First-principles data

1. Sn3Ni8Mn5 in R-3m: r2SCAN modulus of rigidity 40 GPa, modulus of elasticity in tension 109 GPa
2. ordered ZnTe0.2Se0.8 in I-4m2: AMSET without the carriers' screening of phonons (r2SCAN's bands fitted to HSE06's, with spin-orbit coupling) AMSET hole drift mobility at T = 900 K 7 cm² V⁻¹ s⁻¹, AMSET-calculated p-type power factor maximized over carrier concentration at 900 K 16.0 μW/(cm K²), Seebeck coefficient calculated with AMSET at 900 K and a hole concentration of 10¹⁹ cm⁻³ 468 μV/K, maximum p-type thermoelectric figure of merit at 900 K (assumed κL) 0.70, μh (AMSET, 900 K, second-best axis) 11 cm² V⁻¹ s⁻¹, 1/τ_POP (holes, pure crystal, 900 K) 242.3 per ps